First-principles data

Calculations on Sr2AgGa (P21/m) with r2SCAN meta-GGA yield an imaginary part of the interband dielectric function at 0.5 eV of 61, an imaginary part of the interband dielectric function at 0.75 eV of 50, an imaginary part of the interband dielectric function at 1 eV of 29, an imaginary part of the interband dielectric function at 1.25 eV of 16, an imaginary part of the interband dielectric function at 1.5 eV of 15 and an imaginary part of the interband dielectric function at 2 eV of 9.1.